Calculated properties

formula  case  theory  remark  BE(Mg 2p3/2) relative to E_vac of the surface prior to adsorption (single-line experimental calibration) [eV]
bare MgO(100)  surface Mg atom (bonded to 5 O, and to O of the adsorbate; 0.1 Å above the adsorbate-free surface's top heavy atom; one of 2 alike) beside reacted HCOOH (split into CHO2 (on Mg) and H (on O)), coverage 0.71 per nm²  PBEsol ΔSCF on r2SCAN+rVV10 geometries  its calibration, in a metal, may not carry over; other products may be lower  53.70